[LDA] Si4GeSn3 (P2), -1.2% uniaxial strain along [001]: density of states within about 0.2 eV of the Fermi level = 0.033 states/eV per atom
[PET-MAD-S 1.6 (machine-learned potential)] Zn2SnSiN4 (#82): elastic constant C44 = 135.7 GPa, Poisson's ratio (Hill average) = 0.273, longitudinal speed of sound in a polycrystal = 7.061 km/s, transverse speed of sound in a polycrystal = 3.947 km/s, elastic Debye temperature = 575.1 K
[LDA] SrAgGa2Sn (#44): density of states within about 0.2 eV of the Fermi level = 0.310 states/eV per atom
[r2SCAN+SOC] HfTaCS (#187): density of states within about 0.2 eV of the Fermi level = 0.317 states/eV per atom
[PBEsol] wurtzite zinc oxide, uniaxial strain ε = -1% along [11-20]: calculated band gap = 0.68 eV [experiment: unstrained ZnO (P63mc): band gap = 3.4 eV (298 K)]
[r2SCAN-L] B2PAs (Pmc21): volume = 12.7 Å³ per atom
[PBEsol] Ga4B2As5Sb (#156): energy of formation = -0.03 eV per atom
[LDA] Nb2TiSiC4 (#156), uniaxial strain ε = +0.8% along [11-20]: density of states within about 0.2 eV of the Fermi level = 0.462 states/eV per atom
[LDA] lithium aluminum selenide (LiAlSe2) (#140): hole mass (harmonic mean over directions) = 0.614 m_e
[PBEsol] Cd2Mg2ZnSe5 (#160): lowest optical phonon at the zone centre (negative if imaginary) = 26.26 cm⁻¹
[sX-LDA] LuScSi2O7 (#5): calculated smallest direct gap = 6.469 eV
[optB88-vdW] YTa2Si2C (P4/mmm): density of states within about 0.2 eV of the Fermi level = 0.463 states/eV per atom
[PBEsol] LaZnPO (#166), uniaxial strain ε = -4.5% along [11-20]: energy relative to the unstrained cell = 17.74 meV/atom, uniaxial stress, positive in tension = -7.023 GPa
[SevenNet-0 (machine-learned potential)] Nb4ZnSiC2 (#187): lowest optical phonon at the zone centre (negative if imaginary) = 63.18 cm⁻¹
[PBEsol] Nb2Ru (#164): bulk modulus = 236 GPa
[HSE06] Pd2P (#225): energy of formation = -0.53 eV per atom